Calculated properties

| Crystal | Space group | Case | Theory | Result |
|---|---|---|---|---|
| InGa2AlP4 | Pm | ε_[001] = -1%, uniaxial | DFT-LDA | hole mass (harmonic mean over directions) 0.243 m_e |
| ScAlO3 | C2/m | - | DFT-LDA | mean distance from the Sc site to its 4 nearest neighbours 2.025 Å |